Computed values

According to PBEsol on HSE06 geometries, Ca on Ga's site next to Ge on Ga's site in beta-Ga2O3 (C2/m) (charge +1, spin 1/2, on the Ga site with 4 O at a mean 1.84 Å and the Ga site with 6 O at a mean 2.00 Å, about C1 symmetry, nucleus: Ga with 4 O at 1.81 to 1.91 Å, 1.91 Å from the atom with the most spin) has a ⁶⁹Ga nuclear quadrupole coupling eQV_zz/h of 28.8 MHz and an integrated spin magnetization in the atom's Voronoi volume of -0.004 electrons. At the PBEsol on HSE06 geometries level, an iron dopant on a gallium site complexed with a lithium dopant on a gallium site in alpha-GaN (charge +1, spin 3, about Cs symmetry, nucleus: Ga with 4 N at 1.93 to 1.96 Å, 3.2 Å from the atom with the most spin, mean of 2 alike, the lower in isotropic coupling's size of 2 such) (remark: may be spin-contaminated; not a gapped ground state in this method) shows a ⁶⁹Ga nuclear quadrupole coupling eQV_zz/h of 7.55 MHz and an integrated spin magnetization in the atom's Voronoi volume of 0.012 electrons.